| Crystal | Symmetry | Method | Remark | ΔHf [eV/atom] |
|---|---|---|---|---|
| PbSi₅C₆ | #156 | SevenNet-l3i5+D3(BJ) (machine-learned potential) | - | 0.11 |
| Bi₃SbSeTe₅ | #8 | PBE+D3(BJ) | - | -0.22 |
| Cd2FeV2O8 | Cmce | PBE+U | - | -1.98 |
| YLuSi2O7 | C2 | LAK | doubtful: it includes the strain energy of another functional's geometry | -3.56 |
| sulvanite-type copper tantalum sulfide | #215 | PET-OMAD-S (machine-learned potential) | - | -0.63 |
| Au₄ScY₃ | #229 | PBE | - | -0.84 |
| Zn₂SrGe₂ | #139 | PBEsol+D3(BJ) | doubtful: it includes the strain energy of another functional's geometry | -0.41 |
| ordered Mg₀.₅Cd₀.₂₅Zn₀.₂₅O | #160 | PBE | - | -1.88 |
| half-Heusler BiMgLi | - | revPBE | - | -0.43 |
| YSc2Ga2N5 | R3m | LDA | doubtful: it includes the strain energy of another functional's geometry | -1.45 |
| MnRu3 | P4/mmm | PBE | doubtful: it includes the strain energy of another functional's geometry | 0.12 |
| SnInAg₉Sb | #99 | PBE | - | -0.01 |